Calculated properties

At the ωB97M-V//ωB97X-D3(BJ) level, gaseous WF6(SMe2) (name: (dimethyl sulfide)hexafluorotungsten) shows a W 5d share of the extra electron's orbital in the fragmented anion of 66 %, a F 2p share of the extra electron's orbital in the fragmented anion of 28 %, a share of the extra electron's orbital in the fragmented anion that lies outside the free atoms' occupied shells of 7 % and a root-mean-square radius of the extra electron's orbital in the fragmented anion of 1.3 Å.
According to ωB97M-V//ωB97X-D3(BJ), gaseous WF6(NHMe2) (name: (dimethylamine)hexafluorotungsten) has a W 5d share of the extra electron's orbital in the fragmented anion of 65 %, a F 2p share of the extra electron's orbital in the fragmented anion of 28 %, a share of the extra electron's orbital in the fragmented anion that lies outside the free atoms' occupied shells of 7 % and a root-mean-square radius of the extra electron's orbital in the fragmented anion of 1.4 Å.